Simulation summary

When orthorhombic intermetallic BaYPd₂Al₄ (space group Amm2, orthorhombic) is calculated with PET-OMAD-S (machine-learned potential), the formation energy per atom is -0.61 eV/atom. When monoclinic intermetallic Zr₂NbVW₂ (space group C2/m, monoclinic) is calculated with BEEF-vdW, the near-Fermi-level density of states (DOS, window half-width ≈ 0.4 eV) is 1.214 states/eV per atom and the ΔH_mix relative to ZrNbW (Imma) and ZrVW (Imma) is 5.76 meV/atom. When YGaO2Se (space group P4mm) is calculated with r²SCAN, the calculated band-gap energy is 1.57 eV. When BaSrZnSb2 (space group Cmc21) is calculated with HSE, the calculated lowest direct band-gap energy E_dir is 1.004 eV and the hole effective mass mh* harmonically averaged over directions is 0.231 m0.